With r²SCAN, we obtain for an In atom (bonded to 5 O; 3.51 Å from the defect) at interstitial H (charge -1; as a hydroxyl; nearest metals Zn at 2.3 Å, Zn at 2.3 Å, Zn at 2.5 Å, Zn at 2.6 Å and Zn at 2.8 Å) in amorphous In-Ga-Zn-O (In:Ga:Zn = 2:1:3) (remark: such values missed their lab check, which had only other elements; a learned potential made the glass; metals trap two of the electrons, and in HSE06 such forms are almost never as stable as charge +1; includes a lasting rearrangement of the glass) a quadrupole coupling C_Q of ¹¹⁵In of 212 MHz and a field-gradient asymmetry η of 0.29. With r2SCAN+rVV10 on rescaled rev-vdW-DF2 geometries, we obtain for one Ir atom filling a single Si vacancy 3.3 Å beneath the Ni/Si-terminated (010) facet of NiSi (b < a < c setting) (remark: the same calculation in rev-vdW-DF2 missed its lab check on pure metals) a substitution energy (Ir taken from solid Ir, Si returned to solid Si) of 1.43 eV and a segregation energy (from the like site 5.0 Å deep, negative if this site is favored) of -1.03 eV. With r2SCAN with HSE06 band edges, we obtain for Li<sub>Hf</sub> in t-hafnium oxide (dopant-favourable growth limit, (Δμ_Li, Δμ_Hf) = (-2.84, -9.07) eV with respect to the elements) (remark: not converged with the cell's size; not checked against measurements) a formation energy with Fermi level in mid gap of -0.83 eV. Calculations on polar Pca2₁ HfO<sub>2</sub> with cation-site fractions of 3.12% Sr and 6.25% Nb (fully relaxed, one Hf<sub>29</sub>Nb<sub>2</sub>SrO<sub>64</sub> SQS, uniform switching through the tetragonal P4_2/nmc structure) with r2SCAN+rVV10 yield a volume per cation site (at the transition state) of 33.46 Å³ and a calculated band gap (at the transition state) of 3.72 eV. With DD-r2SCAN, we obtain for the S<sub>O</sub>-S<sub>O</sub> associate in α-quartz silica (lowest-energy structure taken separately for each charge) (remark: not checked against measurements) a relaxation volume (charge 0) of 40.1 Å³, a slope of the formation energy with tensile biaxial strain in the (001) plane (charge 0) of -165 meV/%, a slope of the formation energy with tensile strain under uniaxial stress along [100] (charge 0, minimum over orientations) of -94 meV/% and a slope of the formation energy with tensile strain under uniaxial stress along [100] (charge 0, maximum over orientations) of -39 meV/%. With rev-vdW-DF2//r2SCAN+rVV10, we obtain for the reaction O-H* + O-Hf(C5H5)(NMe2)2* → (O)2Hf(C5H5)(NMe2)* + HNMe2 (later ligand exchange; following O-H* + HfCp(NMe2)3 → O-Hf(C5H5)(NMe2)2* + HNMe2; the grafted Hf is bonded to one O of the surface) on a-Ta<sub>2</sub>O<sub>5</sub> (4.7 OH/nm²) (computational cell spanning 1.27 nm^2) (remark: r2SCAN+rVV10 missed its lab check on barriers; a lower path may exist; one patch of a glass that a learned potential made; the starting surface has a lower form) an activation barrier of 0.05 eV, a reverse barrier (from the adsorbed products) of 0.78 eV and an overall barrier (largest rise from any state to a later one, desorption included) of 0.98 eV. Calculations on a Cl atom (in CH2AlCl; bonded to Al) of reacted AlMe2Cl (split into CH2AlCl (on C), CH3 (on C) and H (on C)) on clean diamond C(100)(2×1), symmetric-dimer reconstruction (θ = 0.99 nm⁻²) with r2SCAN on r2SCAN+rVV10 geometries (remark: other products may be lower) yield a Bader charge of Cl (ground state) of -0.81 e, a Bader charge of Cl (with the core hole, counting its charge) of 0.01 e and an adsorbate's gain of Bader electrons with the core hole (which overstates the charge transfer) of 0.28. Calculations on Ti on In's site in ZnInGaO4 in R3m (ordered model, charge +1, no free-carrier scattering, 1e20 defects/cm³) with HSE06 (partly with r2SCAN force constants) + T-matrix and Boltzmann transport (remark: the same calculation in r2SCAN missed its lab check on dopants that give free carriers; the defect's scattering is probably a little low; the real, disordered material conducts heat much less well) yield a mean phonon-defect scattering rate from the force-constant change alone (1.5 THz) of 0.62 ns⁻¹. With ωB97M-V/SMD//B3LYP-D4, we obtain for the second intermediate in the aqueous cleavage of the Ge-O bond of Ge(OH)2F-OSiH3 (a cluster model of SiGe's oxide) by OH⁻ (3 further explicit waters, etchant at 1 mol/L, associative path; at this point: adduct) a Ge-O Wiberg bond order (bond to the leaving group) of 0.68, an intrinsic atomic orbital charge on the central Ge of 1.76 e and an intrinsic atomic orbital charge on the leaving O of -0.99 e. With PBEsol, we obtain for the [01-1] step (for a miscut toward (111)) on the (211) surface of tungsten (W) in Im-3m (W atom coordinated by 7 atoms within 3.28 Å, non-reconstructed (855) vicinal with single-height steps separating terraces of width 11.8 Å) an outward displacement from the bulk site (normal to the vicinal surface) of -0.27 Å, a mean change in its bond lengths from the bulk of -4.4 % and a centre of its occupied d states (relative to the Fermi level) of -2.13 eV. With RPBE//rev-vdW-DF2, we obtain for the reaction (Cp)* → cyclo[CCHCHCHCH]* + H* on Ni-terminated δ-Ni2Si(100) (axes b < a < c) precovered with 15.3 Si per nm² (periodic surface cell of 1.05 square nanometres) (remark: the barrier may be too high, as the path starts above the reactants' lowest state) a reverse activation barrier from the separately adsorbed products of 1.47 eV and an energy of the transition state less that on the clean surface, both relative to the gas of 0.86 eV. With HSE06, we obtain for the Al<sub>Si</sub>-F<sub>C</sub> associate in 4H-silicon carbide in P6<sub>3</sub>mc (lowest-energy structure taken separately for each charge) (remark: not checked against measurements) a change in formation energy at a hydrostatic volume change of -1.5% (charge 0) of 151 meV, a change in formation energy at a hydrostatic volume change of +1.5% (charge 0) of -153 meV, a change in formation energy at -2% biaxial strain in the (001) plane (charge 0) of 60 meV, a change in formation energy at +2% biaxial strain in the (001) plane (charge 0) of -211 meV, a change in formation energy at -1% strain under uniaxial stress along [100] in the most favourable orientation (charge 0) of -76 meV and a change in formation energy at +1% strain under uniaxial stress along [100] in the most favourable orientation (charge 0) of -82 meV. With r2SCAN+rVV10//rev-vdW-DF2, we obtain for the reaction Co(acac)2(g) → Co(s) + 9/2 C(s) + 2 CO2(g) + 7/2 CH4(g) (acac: acetylacetonate) (remark: this method missed its lab check, putting depositions too far uphill) an electronic reaction energy of -2.51 eV, a reaction free energy with each gas at 1 bar (200 °C) of -5.58 eV, a reaction free energy with each gas at 1 bar (300 °C) of -6.16 eV and a reaction free energy with each gas at 1 bar (400 °C) of -6.72 eV. With optB88-vdW on rev-vdW-DF2 geometries, we obtain for an ordered monolayer of the amine C6H7N (R-NH2 → RNH2*, R = phenyl) on bare CoSi2(111), ending in a Si-Co-Si trilayer (packing density 3.28 molecules/nm², 2 per supercell) (remark: this kind of calculation missed its lab check; such changes were mostly too negative; noisy by about 0.05 eV; not every molecule is bonded to the surface) a change in work function on coating of -1.60 eV. Calculations on an N atom (bonded to 3 C, and to Co of the surface) of intact adsorbed NMe3 on clean (0001) surface of cobalt (θ = 1.19 nm⁻²) with r2SCAN+rVV10 yield a bond length N-C of 1.47 Å, a bond length N-Co (to the surface) of 2.19 Å and a height above the adsorbate-free surface's top heavy atom of 2.4 Å. Calculations on one Ar atom in amorphous GeO2 (at one cell's lowest site, centred 3.25 Å from the nearest atom of the undisturbed glass, closest contact Ar to O 3.29 Å) with r2SCAN+rVV10 (remark: not checked against measurements; a learned potential made the glass) yield a solution energy (from the free gas, negative if bound) of -0.31 eV and a zero-point correction to the solution energy of 0.01 eV. With DD-PBE0 on HSE06 geometries, we obtain for the Zn<sub>Si</sub>-Co<sub>i</sub> associate in silicon (Si) (charge 0, spin 1/2, about Cs symmetry, nucleus: Co with 1 Zn at 2.40 Å and 9 Si at 2.46 to 2.84 Å, part of the defect and with the most spin) (remark: not checked against measurements; the ground state is unsure; may be spin-contaminated) a quadrupole coupling eQVzz/h of ⁵⁹Co of 18.4 MHz. Calculations on the aqueous cleavage of the Ti-N bond of Ti(OOH)(OH)2-NHTi(OH)3 (a cluster model of titanium nitride in peroxide) by HO2⁻ (keeping its O-O bond) (microsolvated by 3 extra waters, 1 mol/L etchant, metal binds the entering ligand first) with ωB97M-V/SMD//B3LYP-D4 (remark: this method missed its lab check; the change with temperature is unreliable; the metal has fewer neighbors than in many solids, so may react far more easily than its film; the metal may hold too few waters; ωB97M-V's barriers on metals are below measured ones; forms with a further bridge, which can be much lower, were left out) yield a Gibbs energy barrier at 80 °C (largest rise from the reactants or any minimum reached first) of 34.9 kJ/mol and a log10 of the Eyring rate per bond in s⁻¹ (80 °C, 1 mol/L of etchant) of 7.7. With r2SCAN on r2SCAN+rVV10 geometries, we obtain for polar orthorhombic Pca2₁ ZrO<sub>2</sub> with La on an Zr site paired with a vacant O site at the 180° domain wall on (100) (tetragonal-reversed, polar-in-register wall, charge +1, positions (0, 0, 0) and (-0.25, -0.25, 0.25) of the non-polar parent unit cell, 3-fold coordinated O, one defect every 51 Å² of wall) (remark: not checked against measurements; uncorrected for its images' field, which can attract the wall) a size of its energy difference between the two domains of 0.003 eV. With r2SCAN on HSE06 geometries, we obtain for the Al<sub>Hf</sub>-W<sub>Hf</sub> associate in ordered Hf<sub>0.5</sub>Zr<sub>0.5</sub>O<sub>2</sub> in Pc (polar orthorhombic phase, Hf and Zr in alternate (001) planes, charge -1, spin 1, about C1 symmetry, nucleus: Zr with 7 O at 2.09 to 2.29 Å, 3.38 Å from the atom with the most spin) (remark: not checked against measurements) a quadrupole coupling eQVzz/h of ⁹¹Zr of 30.1 MHz. With r2SCAN+rVV10, we obtain for a neutral Sb atom on N's site in clean Ga-adatom GaN(0001)-(2×2) surface (1.05 nm² simulation cell) (remark: this method missed its lab check; includes a rearrangement of the surface) a segregation energy from the sixth atomic layer to the fourth atomic layer (negative if favourable) of -0.83 eV. Calculations on CH<sub>2</sub> adsorbed on silicon-terminated NbSi<sub>2</sub>(10-12) after deposition of 11.7 at./nm² of silicon (periodic surface cell of 1.53 square nanometres) with rev-vdW-DF2 (remark: the layer has a lower arrangement that the search missed) yield a net Bader charge on the adsorbate of -1.25 e, a work function change on adsorption of -0.16 eV and a highest harmonic wavenumber of the adsorbate of 3025 cm-1. With r2SCAN on HSE06 geometries, we obtain for the Al<sub>Si</sub>-H<sub>i</sub> associate in zircon-type ZrSiO<sub>4</sub> (charge -1, spin 1/2, about C1 symmetry, nucleus: Zr with 8 O at 2.17 to 2.34 Å and 1 H at 2.49 Å, with the most spin) (remark: hardly checked against measurements for such a metal; this charge is never the stable one; much of the isotropic part may be the PAW potential's error; the isotropic part is numerically unsure by about 3 MHz; the orbital term is left out, and may be large; the isotropic part lacks core polarization; in a test radical the isotropic part was over 25% off the all-electron value) an isotropic ⁹¹Zr hyperfine coupling a of 158 MHz. Calculations on the reaction HBr(g) → HBr(surface, split or whole) on initially bare Cu2O(111), after adsorbing 9.7 HBr per nm² (1.24 nm² cell) with rev-vdW-DF2//r2SCAN+rVV10 (remark: not checked against measurements; a rebuilt layer, which a real surface needn't reach) yield a mean reaction energy (from zero up to this coverage) of -1.38 eV and a mean reaction energy (from 7.3 per nm² up to this coverage) of -0.89 eV. Calculations on the reaction Ru(CH2CHCHCH2)(PhEt)* → Ru(CH2CHCHCH)(PhEt)* + H* on Ru(0001) precovered with 5.0 O per nm² (1.59 nm² cell, PhEt: ethylbenzene) with rev-vdW-DF2 yield a C-H distance in the transition state (breaking bond) of 1.59 Å, a magnitude of the transition state's imaginary frequency (rigid slab) of 828 cm-1, a net Bader charge on the adsorbate in the transition state of -0.27 e and a zero-point correction to the forward barrier of -0.11 eV. Calculations on an O atom (in OH; bonded to H, and to 2 Ga of the surface) of the adsorbed product of the step H2O → OH* + H* (H2O dissociates at a bond to H) on bare β-Ga2O3(010) (coverage 0.73 per nm²) with HSE06 ΔSCF on r2SCAN+rVV10 geometries (remark: its lab check passed, but had no case like this; the surface is metastable, as it has a lower form; the product may have lower forms) yield a core-level O 1s binding energy (from the vacuum level of the adsorbate-free surface, calibrated to one measured line) of 538.29 eV and a core-level O 1s binding-energy shift (relative to the substrate's own line) of 2.00 eV. Calculations on an O atom (bonded to 4 Zn; 3.63 Å from the defect) at an O vacancy (charge +2; the missing O was bonded to 1 Ga and 3 Zn; nearest metals Ga at 1.8 Å, Zn at 2.0 Å, Zn at 2.3 Å, Zn at 2.5 Å and Ga at 2.9 Å) in amorphous In-Ga-Zn-O (In:Ga:Zn = 1:1:4) with HSE06 on r2SCAN geometries (remark: such values missed their lab check; a learned potential made the glass) yield a quadrupole coupling C_Q of ¹⁷O of 2.20 MHz. With HSE06 band edges on the r2SCAN+rVV10 line-up, we obtain for a shorted PbZr<sub>0.5</sub>Ti<sub>0.5</sub>O<sub>3</sub>-based FeCAP (P4mm phase, (001) orientation) with Pd(001) electrodes (16 cation planes thick, ending in (Zr,Ti)O2 below and PbO above, ordered alloy, fcc Pd strained to fit the film, single domain, polarized toward the top interface) (remark: this method missed its lab check; sensitive to the k-mesh; sensitive to spin) an electron barrier (interface that the polarization points away from) of 2.09 eV, an electron barrier (interface that the polarization points toward) of 2.30 eV, a hole barrier (interface that the polarization points away from) of 1.44 eV and a hole barrier (interface that the polarization points toward) of 1.23 eV. Calculations on an O atom (bonded to 2 In and 1 Ga; 3.60 Å from the defect) at an O vacancy holding one H (charge +1; as H on metal; the missing O was bonded to 1 In and 2 Ga; nearest metals Ga at 1.7 Å, Ga at 2.1 Å, In at 2.5 Å, Ga at 3.0 Å and Zn at 3.6 Å) in amorphous In-Ga-Zn oxide (In:Ga:Zn = 3:2:1) with r²SCAN (remark: such values missed their lab check; a learned potential made the glass) yield a quadrupole coupling C_Q of ¹⁷O of 4.48 MHz and a field-gradient asymmetry η of 0.37. Calculations on the gas-phase reaction Hf(CH3)2Cp2 + SiH(NH2)3 → HfH(CH3)2Cp + Si(NH2)3(cyclo[CHCHCHCHCH]) (second reactant: a molecular model of a hydride on nitride; surface modeled: silicon nitride) with PBE0-D3(BJ)//ωB97X-D3(BJ) (remark: not checked against measurements; the saddle lies below the separated products; another of the model's groups binds in the highest saddle, which may lie too low) yield an activation enthalpy at 298 K (from separated reactants, singlet path) of 130.3 kJ/mol. Calculations on the aqueous conversion of [VO2(C2H4O2)2(H2O)2]⁺ (distorted octahedral, singlet, ligand bound by 2 carboxyl O, protonated at carboxyl O ×2) to [VO2(C2H4O2)2(H2O)]⁺ (trigonal bipyramidal, singlet, ligand bound by 2 carboxyl O, protonated at carboxyl O ×2) (balanced by liquid water; ligand, in any protonation state: acetate) with r2SCAN-D4/SMD//B3LYP-D4 with no outer waters (remark: not checked against measurements) yield a standard Gibbs energy change at 25 °C of 9.0 kJ/mol. With HSE06, we obtain for the Li<sub>Mg</sub>-N<sub>O</sub> associate in magnesium oxide (MgO) (charge +3, spin 1/2, about Cs symmetry, nucleus: N with 2 O at 1.36 Å, 1 Li at 1.86 Å and 3 Mg at 2.34 to 2.46 Å, part of the defect and with the most spin) an isotropic ¹⁴N hyperfine coupling a of 37.5 MHz, an axial ¹⁴N hyperfine coupling b (A∥ = a + 2b) of 38.2 MHz, a quadrupole coupling eQVzz/h of ¹⁴N of 4.92 MHz, a field-gradient asymmetry η of 0.42, a net spin on the atom (in its Voronoi cell) of 0.586 electrons and a net s spin on the atom (in its PAW sphere) of 0.021 electrons.